With r²SCAN+U, we obtain for Na₂Fe(HPO₃)₂ (space group Pnma) a mean Bader atomic volume of sodium of 8.8 Å^3, a mean Bader atomic volume of iron of 9.5 Å^3, a mean Bader atomic volume of hydrogen of 10.0 Å^3, a mean Bader atomic volume of phosphorus of 3.6 Å^3 and a mean Bader atomic volume of oxygen of 16.2 Å^3.
Calculations on Mg₄P₆N₁₂S (space group I4̄3m) with r2SCAN yield a bulk modulus B_0 of 153 GPa.
With r2SCAN, we obtain for Sc2CoZnC (space group P4/mmm) a number of 3d electrons per scandium atom in filled states of 2.0, an occupied Sc 3d band center relative to the Fermi level of -2.32 eV, a number of 3d electrons per cobalt atom in filled states of 7.6, an occupied Co 3d band center relative to the Fermi level of -2.68 eV, a number of 3d electrons per zinc atom in filled states of 9.9 and an occupied Zn 3d band center relative to the Fermi level of -7.44 eV.
With r2SCAN, we obtain for Sr₃Pd₂Ga₉ (space group Immm) a computed E_g of 0.0 eV.